Simulation summary

[MACE-MPA-0 (machine-learned potential)] In2PN (space group No. 115): polycrystalline shear modulus in the Voigt-Reuss-Hill approximation = 26.40 GPa, polycrystalline Young's modulus (Hill) = 71.06 GPa, elastic tensor component C11 = 123.6 GPa, elastic tensor component C12 = 48.66 GPa, elastic tensor component C13 = 64.64 GPa, elastic tensor component C33 = 91.89 GPa
[PBE+D3(BJ)] ZrPtS2Se2 (space group No. 156), under +2.25% shear between [0001] and [1-100]: average nearest-neighbor distance = 2.534 Å, d_min(Pt–first shell) = 2.505 Å, maximum first-shell bond length around platinum = 2.509 Å
[DFT-PBEsol] Pb2CGe (space group No. 8), (100)-plane biaxial strain: -1%: half-trace of the in-plane stress tensor (compression negative) = -0.853 GPa
[DFT-PBE] kagome FeGe, non-spin-polarized (remark: doubtful): DOS near EF (about ±0.4 eV) = 1.569 states/eV per atom
[AM05] Sr2GaTaO6 (space group Fm-3m): calculated lowest direct bandgap = 3.946 eV
[DFT-PBE] GeS2 (space group No. 205): lowest ω_opt(Γ) (< 0 if imaginary) = -41.15 cm-1
[DFT (r2SCAN)] zinc-blende Sn0.5Ge0.5: bulk elastic modulus = 55 GPa
[MACE-MPA-0 (machine-learned potential)] Sr2RuPbO6 (space group No. 123): formation energy from the elements = -1.8 eV atom⁻¹
[HSE06@PBE] H2HfTeO6 (space group R-3): calculated lowest direct bandgap = 4.863 eV
[PET-OMat-S (machine-learned potential)] Mn5Pt3Ni2 (space group P4/mmm): lowest ω_opt(Γ) (< 0 if imaginary) = 48.84 cm-1
[HSE06@PBE] ordered MoSe0.5Te1.5 (space group No. 156), uniaxial [11-20] strain of +2%, laterally clamped: calculated band gap Eg = 0.9 eV
[GW (G₀W₀@PBE)] HfSn3O8 (space group P-42m), at 6 GPa: calculated band gap Eg = 3.2 eV